First-principles data

DFT-PBEsol predicts that orthorhombic Ti3N4 (Pnma, No. 62) has an average volume per atom of 10 Å3/atom.
N12 gives Sn_In (q = 0) (site 2 of 7) in trigonal Sn2In7Ag3 (P3m1, No. 156) (simulation box of 36 atoms) a density of states within about 0.4 eV of the Fermi energy of 0.395 states/eV per atom.
DFT-PBEsol gives triclinic Sn6Au5PtSb6 (P1, No. 1) (middle dopant pair) (remark: doubtful) a density of states within about 0.4 eV of the Fermi energy of 0.490 states/eV per atom.
DFT-PBEsol gives In5PAsSb3 (Imm2) a lowest optical phonon frequency at Γ (imaginary shown as negative) of 32.63 cm-1.
DFT-r2SCAN predicts that orthorhombic Ga3In3PSb5 (Pmm2, No. 25) has a lattice constant a of 4.392 Å, a lattice parameter b of 13.27 Å and a c-axis lattice parameter of 6.244 Å.
DFT-PBEsol predicts that Ag2Sc2CdInAl2 (Cmmm) has an average volume per atom of 19 Å3/atom.
DFT-r2SCAN predicts that Mn substituting for Ni in Ti2NiB2 (P4/mbm) (1 in 8) has a ΔE_sub of 0.2 eV.
DFT-PBEsol predicts that Mn3CoSe4 (P-43m) (remark: not the ground state; doubtful) has a density of states within about 0.4 eV of the Fermi energy of 0.884 states/eV per atom, a spin polarization P close to the Fermi level of 6.56 %, a largest atomic spin magnetic moment of 3.837 μB, an E_MCA (positive: easy axis, negative: easy plane) of 0.000 meV per atom, a uniaxial magnetocrystalline anisotropy constant K_u (positive for easy axis) of 0.000 MJ/m³ and an orbital part of the moment on the most strongly magnetic element of 0.016 μB.
DFT-HSE06 gives a neutral Li interstitial in B5PAs3Sb (R3m) (40-atom cell, from the pure elements) (remark: doubtful: it includes the strain energy of another functional's geometry) a defect formation energy of 1.4 eV.
DFT-r2SCAN predicts that Sb_As in triclinic H2CuFe2As2O10 (P-1, No. 2) (substitution level 1/4) (remark: not the ground state) has a lattice constant a of 5.197 Å, a lattice parameter b of 5.315 Å, a c-axis lattice parameter of 7.598 Å, a ⟨d⟩ from the doped site to its 4 NNs of 1.871 Å and an atomic volume change ΔΩ/Ω_0 of 2.273 %.
r²SCAN+D3(BJ) predicts that Sn substituting for Se in stannite Cu2ZnGeSe4 (I-42m) (1 in 16) has a ΔE_sub of 2.2 eV.
DFT-r2SCAN predicts that the (001) facet of tetragonal GeTe (P4/m, No. 83) (d_slab = 9.9 Å) has an avg. NN distance r_NN of 2.655 Å, a film thickness (nucleus to nucleus) of 7.923 Å and a min. internuclear distance of 2.602 Å.
PET-OMat-S (machine-learned potential) predicts that MgCd2Se3 (Imm2) has an average volume per atom of 29 Å3/atom.
DFT-r2SCAN gives the (110) facet of orthorhombic InSc2Mg (Pmmm, No. 47) (d_slab = 10.3 Å) a density of states within about 0.2 eV of the Fermi energy of 1.205 states/eV per atom.
DFT-PBEsol predicts that the (010) surface of RbCo3O6 (C2/m) (12.6 Å film) has a density of states within about 0.2 eV of the Fermi energy of 0.510 states/eV per atom, a spin polarization P close to the Fermi level of -80.52 % and a largest atomic spin magnetic moment of 1.795 μB.
DFT (LDA) gives a 2D sheet of monoclinic CoSbS3 (C2/m, No. 12) (2 layers thick) an electron affinity of 5.2 eV.
HSE06+D3 predicts that a 2D sheet of rhombohedral CBiO3 (R-3m, No. 166) (2 layers thick) has an energy of cleavage of 0.3 J/m^2.
DFT-HSE06 gives the (110) facet of tetragonal ZrTiCrN3 (I4mm, No. 107) (d_slab = 4.3 Å) a net spin moment of 0.6 μB per atom.
DFT-PBEsol predicts that Cl_C (site 1 of 2) in hexagonal AlTa4C3 (P63/mmc, No. 194) (16.7% Cl-doped) has a density of states within about 0.4 eV of the Fermi energy of 0.358 states/eV per atom.
mBEEF predicts that Mg_Y (q = 0) in tetragonal Pt2YMg4 (P42/mnm, No. 136) (simulation box of 28 atoms) has a density of states within about 0.4 eV of the Fermi energy of 0.451 states/eV per atom.
PBEsol+D3 gives BaCdOS (P63mc) (remark: doubtful) a m_h* (harmonic average over directions) of 2.961 m_0.
DFT-r2SCAN predicts that V_Pt (q = 0) (next to 5 Ni and 7 Pt) in monoclinic Ni5Pt7 (P2/m, No. 10) (24-atom simulation cell, Pt-rich chemical potentials) has a defect formation energy of 1.3 eV.
r²SCAN+D3(BJ) gives a sheet of Nb2CSe2 (R-3m) (2 layers) a density of states within about 0.2 eV of the Fermi energy of 0.229 states/eV per atom.
DFT-PBEsol predicts that ScHfZnIn (P4mm) has an average volume per atom of 19 Å3/atom.
DFT-PBEsol gives orthorhombic TiScMgS4 (Imma, No. 74) a density of states within about 0.4 eV of the Fermi energy of 0.481 states/eV per atom, a spin polarization P close to the Fermi level of 43.22 % and a largest atomic spin magnetic moment of 0.551 μB.
PET-OMat-S+D3(BJ) (machine-learned potential) gives a 2D sheet of rhombohedral ZrBrCl (R3m, No. 160) (4 layers thick) an energy of cleavage of 0.3 J/m^2.
DFT-PBEsol predicts that monoclinic Cd5SSeTe3 (Cm, No. 8) has an average volume per atom of 31 Å3/atom.
SG4 predicts that YAu6Al (C2/m) (remark: doubtful: it includes the strain energy of another functional's geometry) has a formation enthalpy of -0.5 eV per atom.
PBEsol+SOC predicts that S_Cl in rhombohedral LiH3N3C3O3Cl (R3m, No. 160) (substitution level 1/4) has a M_tot per cell of 0.998 μB, a largest atomic spin magnetic moment of 0.502 μB and a largest orbital moment magnitude on any atom of 0.001 μB.
DFT-r2SCAN gives the (110) facet of tetragonal Pd4Te (P-421c, No. 114) (d_slab = 7.6 Å) an avg. NN distance r_NN of 2.588 Å, a film thickness (nucleus to nucleus) of 6.466 Å and a min. internuclear distance of 2.536 Å.
DFT-r2SCAN gives the (10-11) facet of trigonal ZrGe2O6 (P-31m, No. 162) (d_slab = 12.4 Å) an ionization energy of 7.4 eV.
PET-OMat-S (machine-learned potential) predicts that Gd_Ti (6-fold site) in hexagonal TiO (P-62m, No. 189) (substitution level 1/18) has a ΔE_sub of 0.9 eV.